AgLi2Sb (space group F-43m), (331) face, a half-occupied layer of Li termination above Li and Sb and, on the other side, a half-occupied layer of Li termination above Ag by r2SCAN meta-GGA -> avg. surface energy γ_s 0.53 J m⁻², energy of the lowest unoccupied surface state below the CBM 0.21 eV, mean direction-averaged surface stress (tensile positive) 0.3 N/m